Calculated properties

Task: estimate the MS2 result for MnFe2Ni9 [P4/mmm].
Answer: net magnetization 1.39 μB per atom

Task: estimate the PBE+D3(BJ) result for cubic potassium hexachloroniobate(V) [F-43m, No. 216] (+0.8% biaxial strain in the (001) plane).
Answer: lowest q = 0 optical phonon frequency ν_opt (minus sign if imaginary) -28.70 cm-1

Task: estimate the PBE result for Ag5CuSn2 [Pmm2] (-3% biaxial strain in the (100) plane).
Answer: volume 18.5 Å³/atom

Task: estimate the PBEsol result for an ultrathin sheet of cadmium bromide.
Answer: calculated direct gap E_g,dir 3.303 eV

Task: estimate the SevenNet-0 (machine-learned potential) result for fluorite IrO2 [Fm-3m] (remark: doubtful: the cell is unstable against strain in DFT).
Answer: B_0 308 GPa

Q: What does r2SCAN give for Ti [P6/mmm] (+1.6% biaxial strain in the (11-20) plane)?
A: The DOS within ~0.2 eV of E_F is 0.841 states/eV per atom, the strain-induced change in total energy is 6.697 meV/atom and the mean in-plane normal stress in the tension-positive convention is 3.818 GPa.

Q: What does r2SCAN give for rhombohedral InAlPSb [R3m, No. 160] (-1% biaxial strain in the (0001) plane)?
A: The strain-induced change in total energy is 2.331 meV/atom and the mean in-plane normal stress in the tension-positive convention is -1.372 GPa.

Q: What does rSCAN give for rhombohedral La2NiAlO6 [R-3, No. 148]?
A: The net magnetization is 0.10 μB per atom.

Q: What does r2SCAN give for cubic Mg2AuGe [F-43m, No. 216]?
A: The volume is 18.5 Å³/atom.

Q: What does PBE0@PBE give for tetragonal WMoO6 [P4mm, No. 99] (at 4.5 GPa)?
A: The calculated direct gap E_g,dir is 2.437 eV.

Task: estimate the PBE+U result for monoclinic Sr3V2O6 [C2/m, No. 12].
Answer: maximum local spin moment 1.840 Bohr magnetons

Q: What does r2SCAN give for orthorhombic B3P2As [Imm2, No. 44]?
A: The orientationally averaged effective hole mass (harmonic average) is 0.261 mₑ.